DFT results

gaseous MgCp(tBu) (name: (tert-butyl)(cyclopentadienyl)magnesium) was studied in B2GP-PLYP-D3(BJ)//ωB97X-D3(BJ) (remark: not checked against measurements), where its vertical IE equals 7.70 eV and its adiabatic ionization energy equals 6.96 eV.